DFT results

clean (110) surface of molybdenum, reaction Ru(EtCp)(dmpd) → Ru(EtCp)* + dmpd* (Ru(EtCp)(dmpd) = (2,4-dimethylpentadienyl)(ethylcyclopentadienyl)ruthenium), A = 1.12 nm² per cell; RPBE//r²SCAN+rVV10 (remark: r2SCAN+rVV10 missed its lab check on barriers; a higher saddle may lie on the way); ΔE‡ relative to the separated reactants 0.16 eV; largest barrier from any local minimum along the path 0.77 eV
Si-I, boron–chromium defect pair (B<sub>Si</sub>–Cr<sub>i</sub>), charge +1, spin 2, about Cs symmetry, nucleus: Si with 4 Si at 2.36 to 2.42 Å and 1 Cr at 2.82 Å, 2.82 Å from the atom with the most spin, mean of 2 alike; r²SCAN on HSE06 geometries (remark: the isotropic part lacks core polarization); ²⁹Si isotropic hyperfine coupling constant -1.80 MHz; ²⁹Si dipolar hyperfine coupling T (A∥ = a<sub>iso</sub> + 2T) -1.79 MHz
a-Si<sub>3</sub>N<sub>4</sub> with 4.3 NH<sub>2</sub>/nm² and 4.3 NH/nm², bis(ethylcyclopentadienyl)ruthenium adsorbed on a full inhibitor layer of butyltrihydroxysilane (bound by Si(nBu)(OH)3 + NH2* → SiC4H11O3* + NH3; 3.4 per nm²), less one molecule per cell,, 1.16 nm² slab cell, gas phase at 10 Pa; transition-state theory on ωB97M-V//r²SCAN+rVV10 (remark: not checked against measurements; one patch of a glass that a learned potential made; the reference layer relaxed to a lower form; the slab has a lower form; with estimated vibrations); log10 θ<sub>eq</sub> of the intact molecule at 250 °C, neglecting reactions -1.6
W on Pd's site in amorphous Pd80Si20, mean over sites; PBEsol on r²SCAN geometries (remark: not checked against measurements; a learned potential made the glass); E<sub>sub</sub> (vs. bulk W and bulk Pd) 1.43 eV
amorphous InGaZnO<sub>4</sub> with an amorphous HfO<sub>2</sub> overlayer, In atom (bonded to 5 O at 2.13 to 2.33 Å; 0.9 Å into the amorphous InGaZnO4 from the interface) in a stack; HSE06 ΔSCF (remark: atoms' shifts narrowly missed their lab check; one small model of the interface); core-level shift (CLS) of In 3d from its mean binding energy at interior sites of the amorphous InGaZnO<sub>4</sub> 0.13 eV
gas-phase dissociative ionization e⁻ + Ir(EtCp)(cod) → Ir(EtCp) + cod⁺ + 2 e⁻, cod: 1,5-cyclooctadiene; r²SCAN-D4//ωB97X-D3(BJ) (remark: not checked against measurements); 0 K thermochemical threshold energy 13.51 eV
RuAl in Pm-3m, No. 221, random distribution of interstitial nitrogen, c = 2.8/100 per lattice site, no phonons, direction-averaged; PBEsol + Kubo-Greenwood (remark: not checked against measurements); residual resistivity ρ<sub>0</sub> 11.2 μΩ cm; concentration-normalised residual resistivity of the defects 4.0 μΩ cm per % of sites
wurtzite ZnO, (0001) film at -3% biaxial strain, uniform polarization reversal through the layered hexagonal structure; HSE06 on r²SCAN+rVV10 geometries (remark: not checked against measurements); transition-state energy for polarization switching, relative to the initial polar state 489.0 meV per formula unit
amorphous oxide of Ga and Zn in the atomic ratio 1:5, O atom (of those within 4 Å) whose 1s level changes most at an O vacancy holding one H (charge +1); LAK ΔSCF on r²SCAN geometries (remark: not checked against measurements; a learned potential made the glass; without the cell's charged background, about 0.2 eV higher per unit of positive charge; some sites include a lasting rearrangement of the glass); ΔE<sub>B</sub>(O 1s) relative to the O average in the defect-free film (mean of 6 sites) 0.19 eV; O 1s core-level binding energy shift relative to the O average in the defect-free film (minimum over 6 sites) -0.51 eV; O 1s BE shift vs. the defect-free film's O mean (highest of 6 sites) 0.83 eV
a-In-Zn-O (In:Zn = 1:3) containing an O_i defect, at a site where it rests at charge 0 as a peroxide ion, with O bonded to Zn at 2.07 Å, In at 2.28 Å, In at 2.41 Å, and O bonded to Zn at 2.05 Å, Zn at 2.10 Å, In at 2.22 Å, Fermi level at the conduction band minimum, against ½O2; HISS (remark: a learned potential made the glass; not checked against measurements, and a related check on crystals missed; a single hole may be bound too weakly; one site in one model); energy of formation for charge state -1 -0.48 eV
polar orthorhombic (Pca21) HfO2 with Pb on 9.38% of the cation sites and compensating vacancies on 4.69% of the O sites, stress-free, one quasi-random Hf29Pb3O61 cell; HSE06 (remark: not checked against measurements); a-axis lattice constant 5.306 Å; lattice parameter b 5.036 Å; unit-cell edge c 5.130 Å
clean m-HfO<sub>2</sub>(001), C atom (in C2H3O; bonded to O and C, and to O of the surface) of reacted acetic acid (split into C2H3O (on Hf and O) and OH (on Hf)), adsorbed at an areal density of 0.95/nm²; r²SCAN ΔSCF on r²SCAN+rVV10 geometries (remark: not checked against measurements; the surface is metastable, as it has a lower form; other products may be lower; less sure, as electrons probably drifted into a level that the hole pulls down); C 1s core-level shift with respect to C bound to 2 O and another C in gaseous AcOH -0.31 eV; C 1s BE shift due to final-state effects (ref. C bound to 2 O and C in AcOH vapour) -2.03 eV
InGaZnO<sub>4</sub> (amorphous), Zn atom (bonded to 4 O; 3.80 Å from the defect) at an O vacancy holding one H (charge -1; as H on metal; the missing O was bonded to 1 In, 1 Ga and 1 Zn; nearest metals In at 1.6 Å, Ga at 1.7 Å, Zn at 2.5 Å, Zn at 2.7 Å and Ga at 3.7 Å); LAK on r²SCAN geometries (remark: such values missed their lab check; a learned potential made the glass; metals trap two of the electrons, and in HSE06 such forms are almost never as stable as charge +1); ⁶⁷Zn quadrupolar coupling constant C_Q 21.4 MHz
γ′-Cu<sub>3</sub>Al, cell chosen so that a < b; r²SCAN + Boltzmann transport (remark: this method missed its lab check); electron mean free path λ along a at 295 K, from the ρλ product and the phonon-limited resistivity 19.6 nm; phonon-limited electron mean free path at 295 K along the b axis, calculated as ρλ divided by the phonon-limited resistivity 16.5 nm; electron mean free path λ along c at 295 K, from the ρλ product and the phonon-limited resistivity 15.4 nm; electron mean free path along [100], weighted by contribution to the current, at 295 K 21.1 nm; b-axis electron mean free path at 295 K (current-weighted average) 19.1 nm; current-weighted average electronic mean free path in the c direction at 295 K 17.7 nm
unimolecular decomposition of isolated CS⁺ to C and S⁺; ωB97M-V//ωB97X-D3(BJ) (remark: not checked against measurements); 0 K dissociation energy 6.27 eV
LiGe in I4<sub>1</sub>/amd, No. 141, r2SCAN-relaxed structure; HSE06; average carrier speed at the Fermi level 9.66 ×10⁵ m/s
clean (110) surface of tungsten, inhibitor layer of butanethiol (bound by BuSH → C4H9* + S* + ½ H2), grafting density 0.7 molecules/nm², 1.48 nm² simulation cell; r²SCAN+rVV10 (remark: the first product reacted further; this form may be reached only by further steps); mean C–W bond distance between adsorbate and surface 2.42 Å; mean Bader charge of the largest adsorbed fragment of a molecule -0.52 e; change in cell dipole moment relative to the uninhibited surface, positive with the positive end outward 0.50 e Å
hydroxylated α-cristobalite SiO<sub>2</sub>(101) with 4.9 single silanols per nm², reaction O-SiH3* + N2O → O-SiH2(OH)* + N2 (oxidant's insertion; following O-H* + SiH3(NiPr2) → O-SiH3* + HNiPr2; the grafted Si is bonded to one O of the surface), A = 1.63 nm² per surface cell; transition-state theory on rev-vdW-DF2//r²SCAN+rVV10 (remark: not checked against measurements); log10 r (r in s⁻¹ per free site), from the gas phase at 1 Torr and 100 °C -18.4; log10 r (r in s⁻¹ per free site), from the gas phase at 1 Torr and 200 °C -13.8; log10 r (r in s⁻¹ per free site), from the gas phase at 1 Torr and 300 °C -10.8; log10 r (r in s⁻¹ per free site), from the gas phase at 1 Torr and 400 °C -8.6; log10(k/s⁻¹) from the adsorbed state at 100 °C -11.9; log10(k/s⁻¹) from the adsorbed state at 200 °C -6.7
clean (0001) surface of ruthenium, reaction MoCl5 → MoCl4* + Cl* at a full inhibitor layer of butylphosphonic acid (bound by BuPO3H2 → PC4H10O3* + ½ H2; 5.7 per nm²), less one molecule per cell,, 1.57 nm² slab cell, gas phase at 10 Pa; transition-state theory on r²SCAN+rVV10 (remark: not checked against measurements; each molecule is taken to wait as the bound ion; from a constrained structure, not a true saddle; includes a rearrangement of the surface; other bonds change too; the adsorbed precursor is ionized, so this holds only at about one per cell; the inhibitors move aside, over an unknown barrier; the reference layer relaxed to a lower form; the top may be a constrained point on the way into the layer; with estimated vibrations); log₁₀ of the net reaction rate per surface site (s⁻¹) at 250 °C, side reactions ignored -6.2; log₁₀ of the net reaction rate per surface site (s⁻¹) at 400 °C, side reactions ignored -2.1; log₁₀ of the net reaction rate per surface site (s⁻¹) at 550 °C, side reactions ignored -0.5
monoclinic (P21/c) ZrO2 with Ge on 6.25% of the cation sites, with the dopants filling adjacent cation planes in turn, normal to the polar phase's c axis, stress-free, Zr30Ge2O64 cell; r²SCAN+rVV10 (remark: not checked against measurements); short lattice constant of the pseudocubic cell 5.124 Å; intermediate pseudo-cubic cell parameter 5.154 Å; maximum pseudocubic lattice parameter 5.348 Å
H interstitial in 2:1:1 (In:Ga:Zn) amorphous In-Ga-Zn oxide, number of atoms: 171, sample index: 8, Fermi level: CBM, reference: ½H<sub>2</sub>; HSE06 (remark: a learned potential made the glass; not checked against measurements); formation energy E^f[X^q] of the lowest-energy site, q = +1 -1.45 eV; lowest formation energy over sites at charge -1, considering only hydride configurations at -1 0.88 eV
gas-phase dissociative electron attachment e⁻ + AlCl3(NMe3) → AlCl2(NMe3) + Cl⁻; B2GP-PLYP-D3(BJ)//ωB97X-D3(BJ) (remark: not checked against measurements); 0 K thermochemical threshold energy 1.87 eV
reaction Ti(cyclo[CCHCHCHCH])(Cp)* → Ti(Cp)* + cyclo[CCHCHCHCH]* on Si-terminated C54-TiSi2(111); optB88-vdW//rev-vdW-DF2 (remark: this method puts whole depositions too far uphill; the surface itself rearranges); energy change of the surface reaction, each species adsorbed on its own -0.10 eV
the gas-phase ion-pair formation e⁻ + O2CH → CO2⁺ + H⁻ + e⁻, parent molecule: the neutral radical of the formato ligand; CCSD(T)//ωB97X-D3(BJ) (remark: not checked against measurements); 0 K thermochemical threshold energy 12.38 eV